Calculated properties

Task: estimate the ωB97M-V//ωB97X-D3(BJ) result for the gas-phase ion-pair formation e⁻ + nBu → 1-C4H8⁺ + H⁻ + e⁻ (parent molecule: butyl radical) (remark: not checked against measurements).
Answer: thermochemical threshold E_th(0 K) 9.93 eV

Task: estimate the r²SCAN result for polar orthorhombic (Pca21) ZrO2 with La on 6.25% of the cation sites and Ta on 6.25% of the cation sites ((001) film at +2% biaxial strain, one quasi-random Zr28La2Ta2O64 cell, single domain, axis 1 the long one and 3 along the polarization as counted from fluorite) (remark: not checked against measurements).
Answer: elastic stiffness constant C44 69 GPa, elastic stiffness constant C55 33 GPa and elastic stiffness constant C66 75 GPa

Task: estimate the r2SCAN+rVV10 result for Pt(MeCp)Me3 adsorbed on bare InP(110) (0.68 intact molecules per nm²) (remark: partly dissociated, with a bond stretched by over 18%).
Answer: Bader net charge on the adsorbed molecule or its fragments -0.23 e and vacuum-level change caused by the adsorbate -0.34 eV

Q: What does HSE06-D3//r2SCAN+rVV10 give for iPrOH adsorbed on Si0.5Ge0.5(100), with OH on each dimer's Si and H on its Ge, on alternate sides of the row (0.82 intact molecules per nm²) (remark: not checked against measurements; one random arrangement of the alloy)?
A: The adsorption energy, negative when adsorption is favourable is -0.78 eV.